When Ga8 La3 Pd3 (space group Immm) is calculated with r2SCAN, the real part of the dielectric function at 633 nm is 1.3 and the imaginary part of the dielectric function at 633 nm is 31.
When As3 Rh4 Sc1 Sr2 (space group P-4m2) is calculated with r2SCAN, the real part of the dielectric function at 633 nm is 2.8 and the imaginary part of the dielectric function at 633 nm is 13.
When Ba2 Bi1 Ga1 P1 (space group P2_1/m) is calculated with r²SCAN+rVV10, the real part of the dielectric function at 633 nm is 6.9 and the imaginary part of the dielectric function at 633 nm is 6.2.
We ran r²SCAN+rVV10 on Bi1 C1 La3 (space group Pm-3m) and found that its real part of the dielectric function at 633 nm is 2.2 and its imaginary part of the dielectric function at 633 nm is 6.1.
When As1 Ni1 Se1 (space group P2_13) is calculated with r2SCAN, the real part of the dielectric function at 633 nm is 8.3 and the imaginary part of the dielectric function at 633 nm is 17.
We ran r2SCAN on Y3RhAg2 (space group P-3m1) and found that its real part of the dielectric function at 633 nm is -3.6 and its imaginary part of the dielectric function at 633 nm is 8.0.
When Ca3Co8B6 (space group Fmmm) is calculated with r2SCAN, the real part of the dielectric function at 633 nm is 0.70 and the imaginary part of the dielectric function at 633 nm is 18.
We ran r2SCAN on Au2 Ge1 Mg5 (space group Pbam) and found that its real part of the dielectric function at 633 nm is -13 and its imaginary part of the dielectric function at 633 nm is 21.
When Cu1 Rh6 Zn1 (space group C2/m) is calculated with r2SCAN, the real part of the dielectric function at 633 nm is -26 and the imaginary part of the dielectric function at 633 nm is 43.
When Au5 Sr2 Zn5 (space group Pmmm) is calculated with r2SCAN, the real part of the dielectric function at 633 nm is -13 and the imaginary part of the dielectric function at 633 nm is 10.
We ran r2SCAN on BaSrCa2Rh (space group P4/mmm) and found that its real part of the dielectric function at 633 nm is -1.4 and its imaginary part of the dielectric function at 633 nm is 11.
When Al4 Ge1 Pt1 (space group P4/mmm) is calculated with r2SCAN, the real part of the dielectric function at 633 nm is 15 and the imaginary part of the dielectric function at 633 nm is 9.2.
We ran r2SCAN on Pt1 Rh1 Zr4 (space group I422) and found that its real part of the dielectric function at 633 nm is -3.3 and its imaginary part of the dielectric function at 633 nm is 24.
When Ag1 Au5 Cu6 (space group Cmmm) is calculated with r2SCAN, the real part of the dielectric function at 633 nm is -10 and the imaginary part of the dielectric function at 633 nm is 6.9.
We ran r2SCAN on Au1 Cu1 Ga2 Y1 (space group P4/nmm) and found that its real part of the dielectric function at 633 nm is -10 and its imaginary part of the dielectric function at 633 nm is 14.
When Ca2IrGa6 (space group C2/m) is calculated with r2SCAN, the real part of the dielectric function at 633 nm is -2.9 and the imaginary part of the dielectric function at 633 nm is 29.
When C7 Nb1 Sc12 (space group R-3) is calculated with r2SCAN, the real part of the dielectric function at 633 nm is 2.5 and the imaginary part of the dielectric function at 633 nm is 12.
When Ga2 La1 Mg1 Pt4 (space group R-3m) is calculated with r2SCAN, the real part of the dielectric function at 633 nm is -12 and the imaginary part of the dielectric function at 633 nm is 18.
When BaSrMg6 (space group Amm2) is calculated with r2SCAN, the real part of the dielectric function at 633 nm is -13 and the imaginary part of the dielectric function at 633 nm is 7.4.
We ran r²SCAN+rVV10 on Nb2 Pt1 S2 Se4 (space group C2/m) and found that its real part of the dielectric function at 633 nm is 13 and its imaginary part of the dielectric function at 633 nm is 6.9.
We ran r2SCAN on Ir6 Mg5 W1 (space group Immm) and found that its real part of the dielectric function at 633 nm is 3.1 and its imaginary part of the dielectric function at 633 nm is 22.
We ran r2SCAN on Mg6In2N (space group P4/mmm) and found that its real part of the dielectric function at 633 nm is -8.2 and its imaginary part of the dielectric function at 633 nm is 22.
We ran r2SCAN on Al3 Rh1 Y1 (space group Pnma) and found that its real part of the dielectric function at 633 nm is -3.9 and its imaginary part of the dielectric function at 633 nm is 13.
We ran r2SCAN on Pd1 Zn1 Zr1 (space group P-62m) and found that its real part of the dielectric function at 633 nm is -1.3 and its imaginary part of the dielectric function at 633 nm is 26.
We ran r2SCAN on C1 N3 Ti4 (space group R-3m) and found that its real part of the dielectric function at 633 nm is -2.4 and its imaginary part of the dielectric function at 633 nm is 3.7.
When Nb2WMo8 (space group C2/m) is calculated with r2SCAN, the real part of the dielectric function at 633 nm is -1.7 and the imaginary part of the dielectric function at 633 nm is 30.
When ScMgHfAg (space group P4mm) is calculated with r2SCAN, the real part of the dielectric function at 633 nm is -11 and the imaginary part of the dielectric function at 633 nm is 21.
We ran r2SCAN on Au1 Sr3 Zn1 (space group Pmmn) and found that its real part of the dielectric function at 633 nm is -7.9 and its imaginary part of the dielectric function at 633 nm is 5.6.
We ran r2SCAN on Ti2PdN (space group R3m) and found that its real part of the dielectric function at 633 nm is -2.6 and its imaginary part of the dielectric function at 633 nm is 24.
When Pt3 Rh1 Sr2 (space group R-3m) is calculated with r2SCAN, the real part of the dielectric function at 633 nm is -9.3 and the imaginary part of the dielectric function at 633 nm is 19.
When Ca3 Cu1 Zn3 (space group C2/m) is calculated with r2SCAN, the real part of the dielectric function at 633 nm is -12 and the imaginary part of the dielectric function at 633 nm is 9.9.
When Au3 Sr2 Zn2 (space group Cmcm) is calculated with r2SCAN, the real part of the dielectric function at 633 nm is -9.1 and the imaginary part of the dielectric function at 633 nm is 13.